Calculated properties

- cubic HfC (Fm3̄m), germanium diffusion by exchange with a vacancy, occupying the C lattice site, associated with a missing C atom: PBEsol on r2SCAN geometries (remark: the same calculation in r2SCAN missed its lab check) activation energy of diffusion at a fixed vacancy concentration 3.33 eV
- cleavage of the Si–O bond by HF in water for the Si(OH)F₂-OSiH₃ cluster model of SiO₂, explicit solvation by 2 further H2O, 1 mol dm⁻³ etchant, by an associative mechanism: ωB97M-V/SMD//B3LYP-D4 (remark: this method missed its lab check; in ωB97M-V/SMD it lies below a neighboring minimum, so is no barrier from that side) Gibbs energy of the second transition state relative to the separated reactants (H transfer, 25 °C) 24.9 kJ/mol
- reaction Hf(N(CH3)2)3(NH3)(Cp)* → Hf(N(CH3)2)2(NH3)(Cp)* + N(CH3)2* on Hf/N-terminated HfN(100): RPBE//rev-vdW-DF2 (remark: this method puts whole depositions too far uphill) reaction energy (each species adsorbed separately) -0.71 eV
- RuCl₄ adsorbed on Ru(0001) with a precoverage of 7.9 NH nm⁻², 1.02 nm² surface supercell: rev-vdW-DF2 shortest bond from adsorbate Ru to surface Ru 2.52 Å, shortest bond from adsorbate Cl to surface Ru 2.47 Å, longest Ru-Cl bond length within the adsorbate 2.40 Å
- hexagonal TaSi₂ (P6₂22), freestanding 0.43-nm-thick (101̄1)-oriented thin film, atomic layers: 11, termination: Si on both faces, as-cut spacing to next Si layer: 0.67 Å, temperature: 300 K, transport direction: [112̄3̄]: DFT-r2SCAN (remark: not checked against measurements; magnetic here, unlike the bulk, perhaps spuriously; functionals differ widely on its moments; very sensitive to the Fermi level) ballistic conductance per width 1.06 G₀/nm, ballistic conductance per cross-sectional area 0.192 ×10¹⁵ S/m², ratio to the bulk's ballistic conductance per area 0.513, ratio to the bulk's conductivity (at the same constant relaxation time) 0.192, share of the ballistic conductance in the majority spin channel 46 %
- slab model of the orthorhombic Pca21 HfO₂ (010) surface (free-standing, 6 cation layers), polar axis c, 2×1 cell, bare, doped with 2 N for O and 1 O vacancy per 53 Å² cell, dopants in the second cation layer at the face with the higher vacuum level before doping: r2SCAN+rVV10 (remark: not checked against measurements) mean change on doping in the bond vectors of cation layer 1 (counted from the face with the higher vacuum level before doping) 0.29 Å, mean change on doping in the bond vectors of cation layer 2 (counted from the face with the higher vacuum level before doping) 0.56 Å, mean change on doping in the bond vectors of cation layer 3 (counted from the face with the higher vacuum level before doping) 0.43 Å, mean change on doping in the bond vectors of cation layer 4 (counted from the face with the higher vacuum level before doping) 0.20 Å, mean change on doping in the bond vectors of cation layer 5 (counted from the face with the higher vacuum level before doping) 0.07 Å, mean change on doping in the bond vectors of cation layer 6 (counted from the face with the higher vacuum level before doping) 0.03 Å
- EtOH adsorbed on hydroxylated monoclinic ZrO2(001), with 7.5 bridging OH per nm², undissociated, 0.93 molecules/nm²: rev-vdW-DF2//r2SCAN+rVV10 (remark: not checked against measurements) adsorption energy (negative if bound) -1.00 eV
- cubic VC (Fm3̄m), O bound to the V vacancy, 5-fold V-coordinated O, matrix C moved away from the lattice positions: DFT-r2SCAN (remark: not checked against measurements; run without spin, though r2SCAN would give the crystal moments; the lone vacancy reconstructs, with host C displaced off the lattice sites) binding energy of interstitial O to the vacancy (positive if they attract, without zero-point energy) 3.68 eV, binding energy of interstitial O to the vacancy (positive if they attract, with zero-point energy) 3.67 eV
- 3C-SiC (F-43m), P on Si's site next to a vacancy of Si, 3C polytype, charge -1, spin 1, about Cs symmetry, nucleus: Si with 4 C at 1.82 to 1.91 Å, 1.82 Å from the atom with the most spin, mean of 2 alike: DFT-HSE06 net spin on the atom (in its Voronoi cell) 0.002 electrons, net s spin on the atom (in its PAW sphere) -0.003 electrons, net p spin on the atom (in its PAW sphere) -0.006 electrons, net d spin on the atom (in its PAW sphere) 0.007 electrons
- amorphous organosilicate dielectric (SiCOH) with a CH₂ bridge fraction of 0.25 (model composition Si₃₂C₁₆O₄₈H₃₂), reaction Si-C + HBr → Si-Br + H-C of one molecule with one Si-C bond, site selected as typical, Si–C distance 1.84 Å, first shell of 3 O and 1 C for the attacked Si, 2 H and 2 Si for the leaving C, Si–C–neighbor angles 110°, 110°, 110°: r2SCAN on r2SCAN+rVV10 geometries (remark: barely checked against measurements; the glass is a bond-switching model; probably about 0.2 eV too low, to judge by coupled cluster on molecules) transition-state energy (relative to the free gas and the empty glass) 1.99 eV, activation barrier (from the molecule's lowest state beside the bond) 2.26 eV
- amorphous phase of In-Ga-Zn-O with 1:2:1 cation stoichiometry, O atom (bonded to 2 Ga and 1 Zn; 3.23 Å from the defect) at interstitial H (charge -1; as a hydroxyl; nearest metals Zn at 2.5 Å, Ga at 2.5 Å, Ga at 2.6 Å, Zn at 2.9 Å and Ga at 3.1 Å): DFT-r2SCAN (remark: not checked against measurements; a learned potential made the glass; it may ionize in a larger cell; metals trap two of the electrons, and in HSE06 such forms are almost never as stable as charge +1; includes a lasting rearrangement of the glass; without the cell's charged background, about 0.2 eV higher per unit of positive charge; with the core hole its sign may differ) initial-state O 1s binding-energy shift (relative to its element's mean in the defect-free film) -0.24 eV, initial-state O 1s binding-energy shift (relative to the same atom without the defect) -0.38 eV
- N vacancy decorated with 2 H atoms in the interfacial region of SiO₂ on the polar faces of GaN, 1.3 Å deep in GaN, interface 1, Ga-face (0001) GaN/SiO₂: DFT-HSE06 (remark: one site in one model; the passivant doesn't stay bonded at the defect; the defect moves or rebonds away from this site; its depth differs with its charge) net spin moment (charge state +5) 0.00 μB
- H/Si₀.₅Ge₀.₅(100)-(2×1) with two H per dimer, one on each atom, surface Si atom (bonded to Si and 2 Ge, and to Si of the adsorbate; 0.1 Å below the adsorbate-free surface's top heavy atom) beside the adsorbed product of the step Si-H* + Si2Cl6 → Si-Si(SiCl3)Cl2* + HCl (SiCl3 = trichlorosilyl), adsorbate coverage of 0.82 per nm²: r2SCAN ΔSCF on r2SCAN+rVV10 geometries (remark: its lab check passed, but had no case like this; one random arrangement of the alloy; the product may have lower forms) core-level Si 2p3/2 binding energy (from the vacuum level of the adsorbate-free surface, calibrated to one measured line) 104.08 eV, core-level Si 2p3/2 binding-energy shift (relative to the substrate's own line) 0.13 eV, initial-state part of the Si 2p3/2 shift (relative to the substrate's own line) 0.06 eV, final-state (screening) part of the Si 2p3/2 shift (relative to the substrate's own line) 0.07 eV
- reaction Mo(EtCp)* + H* → Mo* + EtCpH* on Mo(110), EtCpH: 1-ethylcyclopentadiene: harmonic transition-state theory on r2SCAN+rVV10//rev-vdW-DF2 (remark: the same calculation in rev-vdW-DF2 missed its lab check on barriers; an adsorbate's ring lies on the surface, and has nearly left its metal; the saddle is only one stage's, and another may be higher; DFT didn't follow the whole path) log10 of the forward rate constant in s⁻¹ (200 °C, per site at unit coverages) -9.7, log10 of the forward rate constant in s⁻¹ (300 °C, per site at unit coverages) -5.8, log10 of the forward rate constant in s⁻¹ (400 °C, per site at unit coverages) -3.0
- HfO₂/SiO₂ bilayer on (110) silicon, O atom (bonded to 3 Hf at 2.03 to 2.29 Å; 2.4 Å from the defect's centre; 3.2 Å into the amorphous HfO2 from the SiO2/HfO2 interface nearest the channel's upper face) at an O vacancy (charge 0; 2.9 Å into the amorphous HfO2 from the SiO2/HfO2 interface nearest the channel's upper face) in a stack: r2SCAN ΔSCF on HSE06 geometries (remark: atoms' shifts narrowly missed their lab check; one small model of the interface; includes this model's interface dipole; not converged with the cell's size) core-level O 1s binding-energy shift (relative to the mean line inside the amorphous SiO2 on the channel's upper face without the defect) -1.69 eV
- a-As₂Se₃, one NO molecule, static structure, most stable location in one simulation box, center-to-nearest-atom distance in undisturbed glass: 2.9 Å, shortest contact: N···Se 2.86 Å: r2SCAN+rVV10 (remark: a learned potential made the glass; the search can miss sites where the gas takes an electron or reacts) Bader charge of the molecule -0.16 e, share of the free molecule's spin that stays on it 0.96, bond length in the molecule 1.177 Å, largest displacement of an atom of the glass 0.46 Å, strain energy of the glass 0.05 eV